When Sc₂In₃(110) [P4/m, No. 83] (10.0-Å-thick slab) is calculated with r²SCAN+SOC, the WF is 3.47 eV. When Ag₅Sn(100) [Cmmm, No. 65] (8.4-Å-thick slab) is calculated with EV93, the N(E) within ~0.2 eV of EF is 0.292 states/eV per atom. We ran rev-vdW-DF2 on Bi substituting for Ti in Ti2SnS6 [P-31m] (1 in 6) and found that its N(E) within ~0.4 eV of EF is 0.342 states/eV per atom. We ran rVV10 on Mn₃PtS₈ [R3̄m, No. 166] and found that its net spin moment is 0.75 μ_B/atom. We ran GGA-PBEsol on BaCa₃Sr₄Cd₈ [R3m, No. 160] and found that its atomic volume is 34.5 Å³/atom. When Bi substituting for Sb in Zn2Si2As3Sb [C2] (1 in 4) is calculated with GGA-PBEsol, the energy of substitution is 0.50 eV. When CaPbHf2O6 [Imm2] is calculated with r2SCAN meta-GGA, the length of lattice vector a is 5.783 Å, the cell length b is 8.055 Å and the c-axis length is 5.749 Å. When KNiRhCl₆ [P312, No. 149] is calculated with GGA-PBEsol, the maximum local spin moment is 1.413 μ_B. When Se substituting for Cu (site 1 of 2) in Cu2ZnSnS4 [I-4] (1 in 8) is calculated with r2SCAN meta-GGA (remark: doubtful: a label or description may not fit the structure that was computed), the ⟨d⟩ from the doped site to its 4 NNs is 2.697 Å. We ran r²SCAN+rVV10 on a neutral manganese antisite on the niobium site (Mn_{Nb}) in Nb₆MnRh [Pm3̄, No. 200] (32-atom host supercell, chemical potentials taken from the elemental phases) (remark: doubtful: the cells may be in different spin or electronic states, so their differences needn't come from the stated change) and found that its energy of formation is -1.17 eV. When NbCo [P6₃/mmc, No. 194] is calculated with GGA-PBEsol, the atomic volume is 13.7 Å³/atom. When the (100) surface of LaMnTiGe2 [I-4m2] (4.1 Å film) is calculated with r2SCAN meta-GGA (remark: doubtful), the N(E) within ~0.2 eV of EF is 0.679 states/eV per atom, the spin polarization near the Fermi level is -52.84 % and the maximum local spin moment is 3.234 μ_B. We ran r2SCAN meta-GGA on a selenium-on-sulfur substitution (Se_{S}) in MgCd₅STe₅ [P3m1, No. 156] (1 in every 4 substituted) and found that its length of lattice vector a is 4.546 Å, its c-axis length is 22.33 Å, its ⟨d⟩ from the doped site to its 4 NNs is 2.724 Å and its volumetric strain based on volume per atom is 0.487 %. We ran HSE06 hybrid DFT on the (001) facet of Sr₂NF (strontium nitride fluoride) [Fd3̄m, No. 227] (10.6-Å-thick slab) and found that its calculated bandgap energy is 1.64 eV. We ran r2SCAN meta-GGA on Na₃AuO₂(100) [P4₂/mnm, No. 136] (9.7-Å-thick slab) and found that its valence band maximum below the vacuum level is 3.64 eV. When Si4CSn2Ge [Cm] is calculated with HSE06 hybrid DFT, the atomic volume is 20.7 Å³/atom. When a neutral Cl interstitial in YbBi2O4Cl [P4/mmm] (32-atom cell) is calculated with r2SCAN meta-GGA, the maximum host-atom displacement is 1.177 Å. We ran GGA-PBEsol on a neutral Ti-on-Ta antisite in Hf2TiTaN [P4/mmm] (30-atom cell) and found that its N(E) within ~0.4 eV of EF is 0.789 states/eV per atom. We ran BLYP+U on a cadmium-on-thallium substitution (Cd_{Tl}) (9-fold site) in Tl₃FeCl₅ [Fmmm, No. 69] (1 in every 12 substituted) and found that its net spin magnetisation per cell is 15 μ_B and its maximum local spin moment is 3.594 μ_B. When a magnesium-on-sodium substitution (Mg_{Na}) in juangodoyite Na₂CuC₂O₆ (1 in every 8 substituted) is calculated with GGA-PBEsol (remark: doubtful), the net spin magnetisation per cell is 3 μ_B. We ran r2SCAN meta-GGA on a tin-on-indium substitution (Sn_{In}) in Pd₂InGa [P4/mmm, No. 123] (1 in every 8 substituted) and found that its length of lattice vector a is 3.096 Å, its c-axis length is 6.718 Å, its ⟨d⟩ from the doped site to its 14 NNs is 3.025 Å and its volumetric strain based on volume per atom is 0.626 %. When FeZn₂Al₄Ga₂ [Amm2, No. 38] is calculated with MS-B86bl (remark: doubtful: it includes the strain energy of another functional's geometry), the formation energy referenced to the P6̄2m phases of FeZn₂Al₆ and FeZn₂Ga₆ is -11.88 meV per atom. We ran SG4 on a neutral Zr-on-Ta antisite in Zr3TaN4 [R-3m] (32-atom cell) and found that its N(E) within ~0.4 eV of EF is 0.340 states/eV per atom. When the (110) facet of HfS (hafnium monosulfide) [I4₁md, No. 109] (8.3-Å-thick slab) is calculated with HISS, the EA is 2.56 eV.